First-principles data

TiB2(10-10) slab [P6/mmm], AlB2-type structure, 15.7 Å thick slab, stepped surface, 3.02 × 6.45 Å cell, B atom 0.76 Å below the topmost atom / r2SCAN meta-GGA (remark: r2SCAN probably overstates the clean faces' magnetism) / Bader charge -0.80 e / nearest-neighbor B-B distance 1.716 angstrom
ZrN(110) slab [Fm-3m], 16.2 Å thick slab, stepped cleavage, 4.59 × 6.49 Å surface cell, Zr atom 0.13 Å below the topmost atom / r2SCAN meta-GGA (remark: r2SCAN probably overstates the clean faces' magnetism) / Bader charge 1.98 e / shortest Zr-N interatomic distance 2.076 angstrom / local magnetic moment 0.01 μ_B
AlAs [F-43m], (111) surface, 19.7 Å slab, with a stepped cut in a cell of 8.03 × 8.03 Å at 60°, on one of the slab's two faces, for the As atom 0.74 Å below the outermost atom / r2SCAN meta-GGA (remark: may depend on the slab's thickness) / Bader charge -1.84 e / shortest As-Al interatomic distance 2.428 angstrom